Computed values

Q: What does ωB97X-D3(BJ) give for an intermediate of the gas-phase ligand exchange Al(CH3)2Cl + AlH3 → AlH(CH3)2 + AlH2Cl (singlet, with both the old and the new bonds)?
A: The entropy at 298 K and 1 bar relative to the separated reactants is -155.3 J/(mol K), the Al-Al distance (additional bond between the two reactants) is 2.81 Å, the Al-Al Mayer bond order (additional bond between the two reactants) is 0.19 and the total Hirshfeld charge on the first reactant's atoms is 0.05 e.

Task: estimate the harmonic transition-state theory on r²SCAN+rVV10//rev-vdW-DF2 result for the reaction HF* → F* + H* on Si-terminated hexagonal MoSi2(10-11) (remark: the same calculation in rev-vdW-DF2 missed its lab check on barriers).
Answer: log10 of the forward rate constant in s⁻¹ (200 °C) 9.0, log10 of the forward rate constant in s⁻¹ (300 °C) 9.4, log10 of the forward rate constant in s⁻¹ (400 °C) 9.7, log10 of the backward rate constant in s⁻¹ (300 °C, per site at unit coverages) -3.8 and log10 of the reaction probability per collision from the gas (300 °C) -2.3